DFT results

| Compound | Symmetry | Case | Method | Remark | Result |
|---|---|---|---|---|---|
| single lithium atom on free-standing graphene with a triple vacancy | - | where it lands, in a periodic sheet of 69 atoms | r2SCAN+rVV10 | - | φ on the metal-atom side 4.59 eV |
| CH/Al$_{3}$Sc(111), Al/Sc-terminated surface | - | 1.16 nm² cell | rev-vdW-DF2 | the surface itself rearranges; lies above a mixture of thinner and denser layers in rev-vdW-DF2 | φ (coverage 6.9 nm⁻²) 3.38 eV |
| Pt | Fm-3m | isolated 2.26 nm thick (111) slab, 10 atomic layers | RPBE on rescaled PBEsol geometries | this method missed its lab check on elements' work functions | WF 5.54 eV |
| adsorbed I atoms on the Si-terminated IrSi(011) facet (b < a < c setting) | - | 1.57 nm² cell | rev-vdW-DF2 | lies above a mixture of thinner and denser layers in rev-vdW-DF2 | φ (coverage 8.3 nm⁻²) 4.99 eV; mean atoms-in-molecules (Bader) net charge per adsorbate at 8.3 per square nanometre -0.19 e; φ (coverage 8.9 nm⁻²) 4.94 eV; mean atoms-in-molecules (Bader) net charge per adsorbate at 8.9 per square nanometre -0.17 e |